Calculated properties

Sc3Te2S2 (C2/m) by r²SCAN+rVV10 => mean atomic volume 23.5 A^3/atom